According to MS2, TiNbSi4 (No. 11) has a density of states within about 0.4 eV of the Fermi energy of 0.387 states/eV per atom.

According to r²SCAN, neutral Nb on the Hf site (NbHf) in HfZrNbN3 (No. 44) (supercell of 30 atoms) has a density of states within about 0.4 eV of the Fermi energy of 0.307 states/eV per atom.

According to DFT-LDA, P substituting for Te (next to 3 Sc) in ScSbSeTe2 (R3m) (1 in 14) (remark: doubtful) has a density of states within about 0.4 eV of the Fermi energy of 0.118 states/eV per atom.

At the r²SCAN level, a neutral C vacancy defect (VC) (site 1 of 3) in Si6C5Ge (No. 25) (supercell of 48 atoms) shows a density of states within about 0.4 eV of the Fermi energy of 0.067 states/eV per atom.